Simulation summary

1. BaCoSi$_{2}$ [Pmmn, orthorhombic]: r2SCAN bulk modulus B$_{0}$ 77 GPa
2. Au$_{2}$ZrAl [Pmmn, orthorhombic], (110) facet: r2SCAN (remark: perhaps lowered by a distortion) surface formation energy 1.19 J/m²
3. LiPtBi [F-43m]: r2SCAN E$_{form}$ -0.47 eV atom⁻¹
4. Zr$_{6}$Os$_{7}$Ga$_{16}$ [Fm-3m, cubic]: r2SCAN E$_{form}$ -0.39 eV atom⁻¹